Computed values

| compound | symmetry | system | functional | density of electronic states g(E) within roughly 0.4 eV on either side of the Fermi level [states/eV per atom] |
|---|---|---|---|---|
| NbWGe2Si2 | P4mm | neutral Si vacancy (next to 1 Ge, 1 Nb, 4 Si and 4 W), 24-atom cell | HSE06 | 0.302 |
| fluorite-type PtAl2 | Fm-3m | - | vdW-DF3-opt2 | 0.390 |